Q: What does rev-vdW-DF2 give for the reaction Ru(cymene)(chd)* → Ru(cyclo[CH2CHCHCHCHCH])(cymene)* + H* on Ru(0001) precovered with 3.8 NH per nm² (1.59 nm² cell, chd: 1,3-cyclohexadiene, cymene: p-cymene) (remark: this method missed its lab check on clean surfaces' barriers)?
A: The activation barrier from the adsorbed reactant is 0.88 eV.

Q: What does RPBE//rev-vdW-DF2 give for the reaction Mo(CH2CHCH2)Cp(CO)2* → Mo(CH2CHCH2)Cp(CO)* + CO* on Mo(321) (remark: the barrier may be far too high, as the path may not begin at the reactant's lowest pose)?
A: The activation barrier from the adsorbed reactant is 0.98 eV and the energy of the transition state relative to the gas-phase reactant is -1.37 eV.